Computed values

Crystal, Case, Functional, Remark, Result
homogeneous gas reaction in which TaI₅ and BH₃ swap ligands to yield TaHI₄ and BH₂I, -, collision-limit rate theory on PBE0-D3(BJ)//ωB97X-D3(BJ), "not checked against measurements; no saddle was found, and the real rate may be far lower; one step's saddle wasn't found in DFT", upper-bound log₁₀[k∞(100 °C)/(cm³ molec⁻¹ s⁻¹)] -11.0; upper-bound log₁₀[k∞(200 °C)/(cm³ molec⁻¹ s⁻¹)] -10.3; upper-bound log₁₀[k∞(300 °C)/(cm³ molec⁻¹ s⁻¹)] -9.9; upper-bound log₁₀[k∞(400 °C)/(cm³ molec⁻¹ s⁻¹)] -9.6
InGaZnO₄ (amorphous), "Zn atom (bonded to 5 O; to 4 O without the defect; 3.76 Å from the defect) at interstitial H (charge +1; as a hydroxyl; nearest metals Zn at 2.3 Å, In at 2.5 Å, In at 2.6 Å, Ga at 2.8 Å and Zn at 3.0 Å)", HSE06 on r2SCAN geometries, such values missed their lab check; a learned potential made the glass, ⁶⁷Zn quadrupolar coupling constant C_Q 19.2 MHz
gas-phase IrCl(CO)₃ fragmenting into Ir(CO)₃ and atomic chlorine, -, B2GP-PLYP-D3(BJ)//ωB97X-D3(BJ), not checked against measurements, bond dissociation energy (BDE) at 0 K 3.98 eV
formation of the WCl₂(NH₂)⁺/Cl⁻ ion pair in electron collisions with free WCl₃(NH₂) molecules, -, B2GP-PLYP-D3(BJ)//ωB97X-D3(BJ), not checked against measurements; a ground state's spin is unsure, thermodynamic energy threshold E_thr at 0 K 7.90 eV
gas-phase electron-impact dissociative ionization AlHCl + e⁻ → Cl⁺ + AlH + 2e⁻, -, ωB97M-V//ωB97X-D3(BJ), not checked against measurements, thermodynamic energy threshold E_thr at 0 K 16.51 eV
wurtzite AlN with Zn on 8.33% of the cation sites and Zr on 8.33% of the cation sites, "(0001) film at 0% biaxial strain, one quasi-random Al40Zn4Zr4N48 cell", r2SCAN+rVV10, this method missed its lab check, kt² 8.5 %
gas-phase ZrOCl₂ fragmenting into ZrCl₂ and atomic oxygen, -, B2GP-PLYP-D3(BJ)//ωB97X-D3(BJ), not checked against measurements, bond dissociation energy (BDE) at 0 K 7.69 eV
gaseous SiOCl2⁺, "doublet, cation of: dichlorooxosilicon", ωB97X-D3(BJ), -, zero-point energy 0.185 eV